Simulation summary

r²SCAN+D4 predicts that the (001) surface of ZrTe3 (space group Cmcm, no. 63) has a vacuum work function of 5.1 eV.
r²SCAN+rVV10 predicts that CuAsTe2 (space group Pnma, no. 62) has a density ρ of 6.15 g/cm³ and an energy of cohesion of 3.05 eV/atom.
r2SCAN predicts that V2B2C (space group R-3m, no. 166) has a density ρ of 5.41 g/cm³, an energy of cohesion of 6.50 eV/atom and a Fermi-level density of states of 0.476 per eV per atom.
r²SCAN+rVV10 gives Mg2Zn3O8H8Br6 (space group P-1, no. 2) a formation enthalpy of -1.3 eV/atom.
r²SCAN+U predicts that SrV4O9 (space group P4/n, no. 85) has a shear modulus of 40 GPa and a Young's modulus of 96 GPa.
r²SCAN+U predicts that stranskiite (CuZn2(AsO4)2) has a calculated direct band gap of 2.35 eV and a calculated band gap in the presence of spin-orbit coupling of 2.32 eV.
r²SCAN+U gives MgNiO2 (space group P4/mmm, no. 123) (temperature: 300) (remark: without scattering by spins) a largest eigenvalue of κ_lat (r2SCAN+U, phonon BTE, T = 300 K) of 46.78 W/m-K, an average lattice thermal conductivity of the isotopically pure crystal at room temperature (BTE, r2SCAN+U) of 48.05 W/m-K, a lattice thermal conductivity along the a axis at room temperature from the Boltzmann transport equation with r2SCAN+U of 46.78 W/m-K, a b-axis κL at room temperature from the phonon BTE with r2SCAN+U of 46.78 W/m-K and a κph ∥ c (300 K, BTE, r2SCAN with Hubbard U) of 42.74 W/m-K.
r²SCAN's bands fitted to HSE06's (with spin-orbit coupling) gives AgScSe2 (space group P-3m1, no. 164) an Eg used (HSE06+SOC) of 1.43 eV.
r2SCAN gives Ti7GaC8 (space group Fm-3m, no. 225) a density ρ of 5.09 g/cm³, an energy relative to the most stable decomposition products of 231 meV atom⁻¹, an energy of cohesion of 6.66 eV/atom and a Fermi-level density of states of 0.28 per eV per atom.
HSE06 predicts that AlSi4C4N (space group P3m1, no. 156) has a calculated direct band gap of 3.83 eV.
r²SCAN+U predicts that MgNiP2O7 (space group C2, no. 5) has a lowest zone-centre optical mode frequency of 96 cm^-1.
r2SCAN predicts that the (10-1) surface of Cs4GaAlSb2Te2 (space group C2, no. 5) has a surface energy per unit area of 0.1 J/m².
r2SCAN predicts that Sr7CaTa6V2O24 (space group R32, no. 155) has a maximum on-site magnetic moment of 1.84 μB, a Js of 0.09 T, an absolute spin polarisation at the Fermi level of 100 % and a magnetic energy difference ΔE = E_other − EFM (lowest-energy other order) of 10 meV per magnetic atom.
HSE06 gives Tl2Zn3Te4 (space group C2/c, no. 15) (temperature: 300) a κL along the highest-κL direction (BTE, HSE06, 300 K) of 0.52 W/m-K, an average lattice thermal conductivity without isotope scattering at room temperature from the Boltzmann transport equation using HSE06 of 0.47 W/m-K, a HSE06-BTE ratio of four-phonon to total scattering for heat-conducting modes at room temperature of 19.9 %, a mean free path above which phonons carry half of the heat at room temperature (Boltzmann transport, HSE06) of 23.0 nm, a lattice thermal conductivity along the a axis at room temperature from the Boltzmann transport equation with HSE06 of 0.44 W/m-K and a bb component of the lattice thermal conductivity tensor at room temperature (BTE with HSE06 force constants) of 0.43 W/m-K.
r2SCAN predicts that HgSnF6 (space group P-1, no. 2) has a shear modulus of 15 GPa and a Young's modulus of 42 GPa.
r²SCAN+rVV10 with independent particles and HSE06's gap, where absorption reaches 1 per μm gives K3BaPr4CuSeS8 (space group Pmm2, no. 25) (remark: 0.92 eV above the gap) an absorption onset (α = 1 μm⁻¹) of 1.87 eV.
Boltzmann equation in r²SCAN predicts that KLiO (space group Cmce, no. 64) (temperature: 300) has a r2SCAN Boltzmann-equation mean phonon linewidth relative to frequency at room temperature of 9.30 %.
r2SCAN predicts that Ruddlesden-Popper Sr2TiO4 (space group I4/mmm, no. 139) has a density ρ of 5.01 g/cm³, an energy relative to the most stable decomposition products of -11 meV atom⁻¹ and an energy of cohesion of 6.15 eV/atom. Experimentally, Sr2TiO4 (I4/mmm) has a density of 4.7 g/cm³.
the Bethe-Salpeter equation (on r²SCAN's bands) gives Ar2CrF10 (space group R-3m, no. 166) an Eb^BSE (lowest singlet exciton) of 2.646 eV, a first bright exciton energy above S1 of 1296 meV, an energy difference ΔE between the first non-dark singlet state and the lowest singlet state of 544 meV, a total oscillator strength of the lowest bright exciton of 0.31 per nm³, an oscillator strength of the first bright exciton along its strongest polarization direction of 0.5 per nm³ and an E(S1) − E(T1) of 579.7 meV.
HSE06 predicts that Cs4TlInSb4 (space group Pnma) has a calculated energy gap of 1.3 eV.
r²SCAN+U predicts that SrCeCu2O4 (space group P2/m, no. 10) has a density ρ of 5.08 g/cm³ and an energy relative to the most stable decomposition products of 34 meV atom⁻¹.
r2SCAN gives La8LuSc5Al2O24 (space group P-1) a density ρ of 6.27 g/cm³, an energy relative to the most stable decomposition products of 29 meV atom⁻¹ and an energy of cohesion of 7.03 eV/atom.
r2SCAN gives TlBaLaSc2Se2S4 (space group Cc) a shear modulus of 26 GPa and a Young's modulus of 67 GPa.
r2SCAN gives Hf3Al3C5 (space group P6_3/mmc, no. 194) a spin polarization of the current (negative for minority spin) of 0.00 %, a lowest intraband plasma frequency over all polarization directions of 0.56 eV, a free-carrier plasma frequency along the direction where it is highest of 4.43 eV, a product of bulk resistivity and electron mean free path of 33.0 10⁻¹⁶ Ω m², a ρλ along the best axis of 22.2 10⁻¹⁶ Ω m² and a root-mean-square Fermi speed ⟨v_F²⟩^(1/2) of 8.85 10⁵ m/s.